Calculated properties

compound & space group & system & functional & remark & result \\
\hline
gaseous GeH3Ph & - & name: phenylgermane & ωB97M-V without VV10//ωB97X-D3(BJ) & not checked against measurements & mean static electronic polarizability volume α′ 15.2 Å³ \\
NbN & P-6m2 & Ru migration by the vacancy mechanism, on Nb's site, paired with a vacancy of Nb & RPBE on r2SCAN geometries & the same calculation in r2SCAN missed its lab check & E$_{a}$ for diffusion at constant c$_{v}$ 1.97 eV \\
4H-SiC & - & V$_{C}$-As$_{Si}$ pair, 4H polytype, charge 0, spin 1/2, on the hexagonal site of Si and the quasi-cubic site of C, about Cs symmetry, nucleus: As with 3 C at 1.97 to 2.01 Å, part of the defect, 3.07 Å from the atom with the most spin & PBEsol on HSE06 geometries & - & ⁷⁵As NQCC -152 MHz; Voronoi atomic spin population ρ 0.039 electrons \\
loss of one H atom from adsorbed CH$_{3}$CHCH to the Rh(211) surface, leaving CH$_{3}$CCH* and H* & - & - & RPBE//rev-vdW-DF2 & - & intrinsic activation energy of the surface step, from the adsorbed reactant 0.68 eV \\